Calculated properties

| crystal | space group | system | functional | result | measured |
|---|---|---|---|---|---|
| GeO<sub>4</sub>Pb | Pnc2 | - | DFT (r2SCAN) | D<sub>calc</sub> 8.330 g cm⁻³; mean nearest-neighbor separation 1.891 Å; b-axis lattice constant 4.745 Å; lattice parameter c 5.660 Å; average distance from Pb to its 6 nearest neighbors 2.156 Å; average distance from Ge to its 6 nearest neighbors 1.952 Å | - |
| W<sub>4</sub>Mo<sub>5</sub> intermetallic | I4/mmm | (110) facet, 6.7 Å film | DFT (r2SCAN) | workfunction 4.8 eV | - |
| W<sub>5</sub>MoN<sub>6</sub> (tungsten molybdenum nitride) | P3m1 | - | DFT (r2SCAN) | average DOS within approximately ±0.4 eV of the Fermi level 0.641 states/eV per atom | - |
| zinc selenide | R3m | (11-20) facet, 9.9 Å film | DFT-LDA | CBM depth below vacuum 4.2 eV | ZnSe (cubic, F-43m): electron affinity = 4.09 eV |
| Hf<sub>3</sub>Fe<sub>2</sub>Ni intermetallic | P4/mmm | - | HISS | average DOS within approximately ±0.4 eV of the Fermi level 0.441 states/eV per atom | - |
| HfSTe | P2/m | 2D form, 2 layers | r2SCAN+rVV10 | workfunction 5.1 eV | - |
| BaRuZnP (barium ruthenium zinc phosphide) | - | (100)-oriented film, about 8 Å thick (on the ordered crystal's own axes) | DFT (r2SCAN) | average DOS within approximately ±0.2 eV of the Fermi level 0.494 states/eV per atom | - |
| TaNb<sub>2</sub> intermetallic | I4/mmm | (001) facet, 19.7 Å film | r2SCAN+SOC | average DOS within approximately ±0.2 eV of the Fermi level 1.185 states/eV per atom | - |